With r2SCAN, we obtain for Ca2HgO2Cl2 in C2/m a nearest neighbours (Hg–O) of 2.01 Å, a nearest neighbours (Ca–O) of 2.29 Å and a nearest neighbours (Ca–Cl) of 2.81 Å.

With r2SCAN, we obtain for La2ThRe2N6 in #139 a nearest neighbours (Re–N) of 1.97 Å, a nearest neighbours (La–N) of 2.35 Å and a nearest neighbours (Th–N) of 2.58 Å.

Calculations on La<sub>2</sub>AgAu<sub>4</sub>Ge<sub>3</sub> in P-4m2, no. 115 with r2SCAN yield a nearest neighbours (Au–Ge) of 2.47 Å, a nearest neighbours (Ag–Au) of 2.67 Å and a nearest neighbours (La–Ge) of 3.38 Å.

Calculations on Fr<sub>2</sub>Tl<sub>3</sub>F<sub>5</sub> in C2/m, no. 12 with r2SCAN yield a nearest neighbours (Tl–F) of 2.63 Å and a nearest neighbours (Fr–F) of 3.13 Å.

With r2SCAN, we obtain for Ti2Nb5Mo4 in C2/m a nearest neighbours (Nb–Mo) of 2.67 Å and a nearest neighbours (Ti–Mo) of 2.70 Å.

With r²SCAN+U, we obtain for SrFe2(SO3)4 in P2/m a nearest neighbours (S–O) of 1.51 Å, a nearest neighbours (Fe–O) of 1.98 Å and a nearest neighbours (Sr–O) of 2.62 Å.

Calculations on C15H14N2O3 in Cc with r²SCAN+rVV10 yield a nearest neighbours (H–O) of 1.00 Å, a nearest neighbours (C–H) of 1.08 Å, a nearest neighbours (C–O) of 1.24 Å, a nearest neighbours (N–N) of 1.26 Å and a nearest neighbours (C–C) of 1.38 Å.

With r2SCAN, we obtain for U<sub>2</sub>Cu<sub>4</sub>As<sub>5</sub> in I4/mmm, no. 139 a nearest neighbours (Cu–As) of 2.43 Å, a nearest neighbours (As–As) of 2.83 Å and a nearest neighbours (U–As) of 2.99 Å.

With r2SCAN, we obtain for Mn<sub>4</sub>Se<sub>3</sub>S<sub>2</sub> in C2/m, no. 12 a nearest neighbours (Mn–S) of 2.41 Å and a nearest neighbours (Mn–Se) of 2.61 Å.

Calculations on Sc3ZnAl3Si2 in P-62m with r2SCAN yield a nearest neighbours (Al–Si) of 2.57 Å, a nearest neighbours (Zn–Al) of 2.59 Å and a nearest neighbours (Sc–Zn) of 2.71 Å.

With r2SCAN, we obtain for Cm<sub>2</sub>WN<sub>4</sub> in Fddd, no. 70 a nearest neighbours (W–N) of 1.87 Å and a nearest neighbours (Cm–N) of 2.39 Å.

Calculations on CaLaB5O10 in P21/c with r2SCAN yield a nearest neighbours (B–O) of 1.36 Å, a nearest neighbours (Ca–O) of 2.24 Å and a nearest neighbours (La–O) of 2.48 Å.

With r2SCAN, we obtain for Li2CeTeO6 in R-3 a nearest neighbours (Te–O) of 1.93 Å, a nearest neighbours (Li–O) of 1.96 Å and a nearest neighbours (Ce–O) of 2.26 Å.

Calculations on barium fluorotitanate in R-3m, no. 166 with r2SCAN yield a nearest neighbours (Ti–F) of 1.87 Å and a nearest neighbours (Ba–F) of 2.79 Å.

With r2SCAN, we obtain for Na6Sn2S7 in C2/c a nearest neighbours (Sn–S) of 2.37 Å and a nearest neighbours (Na–S) of 2.77 Å.

With r²SCAN+U, we obtain for Cd<sub>2</sub>MnPuO<sub>6</sub> in R-3, no. 148 a nearest neighbours (Mn–O) of 1.92 Å, a nearest neighbours (Cd–O) of 2.19 Å and a nearest neighbours (Pu–O) of 2.22 Å.

With r2SCAN, we obtain for LiBaCuAs<sub>2</sub> in I-4m2, no. 119 a nearest neighbours (Cu–As) of 2.58 Å, a nearest neighbours (Li–As) of 2.58 Å and a nearest neighbours (Ba–As) of 3.41 Å.

With r2SCAN, we obtain for AgGaGe2O6 in C2/c a nearest neighbours (Ge–O) of 1.72 Å, a nearest neighbours (Ga–O) of 1.80 Å and a nearest neighbours (Ag–O) of 2.29 Å.

With r2SCAN, we obtain for Mg<sub>3</sub>Rh<sub>2</sub>PtIn<sub>3</sub> in P-62m, no. 189 a nearest neighbours (Mg–Pt) of 2.65 Å, a nearest neighbours (Mg–Rh) of 2.76 Å and a nearest neighbours (Rh–In) of 2.85 Å.

With r2SCAN, we obtain for cubic cadmium peroxide in Pa-3, no. 205 a nearest neighbours (O–O) of 1.49 Å and a nearest neighbours (Cd–O) of 2.31 Å.

Calculations on C10H16CdN2O4S4 in P-1 with r²SCAN+rVV10 yield a nearest neighbours (H–C) of 1.09 Å, a nearest neighbours (N–C) of 1.17 Å, a nearest neighbours (O–S) of 1.45 Å, a nearest neighbours (C–S) of 1.63 Å and a nearest neighbours (N–Cd) of 2.23 Å.

With r2SCAN, we obtain for Zr<sub>4</sub>Ni<sub>2</sub>H<sub>9</sub> in P-1, no. 2 a nearest neighbours (Ni–H) of 1.59 Å, a nearest neighbours (Zr–H) of 2.02 Å and a nearest neighbours (H–H) of 2.08 Å.

With r2SCAN, we obtain for Pd<sub>6</sub>AlSb in P4/mmm, no. 123 a nearest neighbours (Pd–Al) of 2.74 Å, a nearest neighbours (Pd–Pd) of 2.74 Å and a nearest neighbours (Pd–Sb) of 2.79 Å.

Calculations on BaIr5Si3 in Cmcm with r2SCAN yield a nearest neighbours (Ir–Si) of 2.33 Å and a nearest neighbours (Ba–Si) of 3.36 Å.

Calculations on Zr<sub>3</sub>Ti<sub>2</sub>Ga<sub>3</sub> in P6<sub>3</sub>/mcm, no. 193 with r2SCAN yield a nearest neighbours (Ti–Ti) of 2.75 Å and a nearest neighbours (Zr–Ga) of 2.77 Å.

Calculations on V<sub>3</sub>(PO<sub>4</sub>)<sub>4</sub> in C2/c, no. 15 with r²SCAN+U+rVV10 yield a nearest neighbours (P–O) of 1.45 Å and a nearest neighbours (V–O) of 1.74 Å.

Calculations on Ag<sub>2</sub>ScAsSe<sub>4</sub> in Imma, no. 74 with r2SCAN yield a nearest neighbours (As–Se) of 2.72 Å, a nearest neighbours (Sc–Se) of 2.72 Å and a nearest neighbours (Ag–Se) of 2.84 Å.

With r2SCAN, we obtain for Zr<sub>2</sub>Rh<sub>5</sub>Sn in Pbam, no. 55 a nearest neighbours (Rh–Sn) of 2.68 Å and a nearest neighbours (Zr–Rh) of 2.70 Å.

Calculations on CsNaRuCl<sub>6</sub> in C2, no. 5 with r²SCAN+rVV10 yield a nearest neighbours (Ru–Cl) of 2.33 Å, a nearest neighbours (Na–Cl) of 2.73 Å and a nearest neighbours (Cs–Cl) of 3.39 Å.

Calculations on LaAuZn3 in I4mm with r2SCAN yield a nearest neighbours (Zn–Zn) of 2.53 Å, a nearest neighbours (Au–Zn) of 2.57 Å and a nearest neighbours (La–Au) of 3.30 Å.

With r²SCAN+rVV10, we obtain for Fr<sub>2</sub>LiPmI<sub>6</sub> in Fm-3m, no. 225 a nearest neighbours (Li–I) of 2.94 Å, a nearest neighbours (Pm–I) of 3.06 Å and a nearest neighbours (Fr–I) of 4.25 Å.

With r²SCAN+rVV10, we obtain for Rb<sub>2</sub>Sc<sub>2</sub>SnS<sub>6</sub> in C2/m, no. 12 a nearest neighbours (Sn–S) of 2.57 Å, a nearest neighbours (Sc–S) of 2.60 Å and a nearest neighbours (Rb–S) of 3.28 Å.